At the DFT (r2SCAN) level, Nb2GaN (space group Cmcm) shows an energy of formation of -0.78 eV per atom.
At the DFT (r2SCAN) level, orthorhombic Lu₂TiO₅ (space group Cmcm) shows an energy of formation of -3.63 eV per atom.
At the DFT (r2SCAN) level, rhombohedral LaZnAsO (space group R3̄m) shows an energy of formation of -2.07 eV per atom.
According to r²SCAN+rVV10, monoclinic LaAl₃O₆ (space group C2/c) has an energy of formation of -3.41 eV per atom.
According to r²SCAN+rVV10, monoclinic Rb₇Hf₃₂Cl₃₉ (space group C2/m) has an energy of formation of -1.63 eV per atom.
At the r²SCAN+rVV10 level, Zn3BeO4 (space group Pmn21) shows an energy of formation of -1.98 eV per atom.
At the r²SCAN+rVV10 level, Cs6SnO (space group C2/m) shows an energy of formation of -0.54 eV per atom.
According to r²SCAN+rVV10, orthorhombic Sc₃ZrAlSi₂Te (space group Cmcm) has an energy of formation of -0.91 eV per atom.
At the r²SCAN+U level, tetragonal Mg₇Th₂O₁₁ (space group P4/nmm) shows an energy of formation of -3.37 eV per atom.
At the r²SCAN+rVV10 level, monoclinic Sr₂Si₅N₈ (space group Cc) shows an energy of formation of -1.44 eV per atom.
According to DFT (r2SCAN), orthorhombic In₂SeS₂ (space group Fddd) has an energy of formation of -0.69 eV per atom.
According to DFT (r2SCAN), tetragonal IrAg₇₁Al₈ (space group P4/m) has an energy of formation of -0.01 eV per atom.
According to DFT (r2SCAN), cubic Ca₆MgCu₂₂ (space group Fm3̄m) has an energy of formation of -0.09 eV per atom.
At the r²SCAN+rVV10 level, Na3SrBi4OSe7 (space group P1) shows an energy of formation of -1.00 eV per atom.
At the hybrid DFT (HSE06) level, trigonal Ga₂₃Ge₂As₁₂P₁₁ (space group P3m1) (without spin polarization) shows an energy of formation of -0.43 eV per atom.
At the DFT (r2SCAN) level, Gd4NiHf2O12 (space group P1) shows an energy of formation of -3.29 eV per atom.